MgTiRh (P4/nmm, no. 129), compare: mixture by LDA against the same mixture relaxed again => energy in LDA above the mixture of its competing phases -16 meV per atom